Computed values

- rhombohedral nickelous oxide (R3̄m, no. 166), Au_Ni, 1 in 14: LAK cell spin magnetic moment 1 μB, max. atomic spin moment ms 1.589 μB
- trigonal AgLi₅Cl₆ (P3̄m1, no. 164), Se_Cl (site 2 of 3), 1 in 24: GGA-PBE cell spin magnetic moment 1.002 μB, max. atomic spin moment ms 0.298 μB
- ZrTiN (Cmmm), (010) surface, 7.7 Å film: GGA-PBE mean nearest-neighbor separation 2.139 Å, distance between the top and bottom atomic planes of the slab 6.645 Å, minimum distance between any two atoms 2.100 Å
- Si2GeSn (Cm), neutral Si-on-Sn antisite (site 2 of 3), 36-atom cell: revTPSS computed HOMO-LUMO energy gap ΔEHL 0.016 eV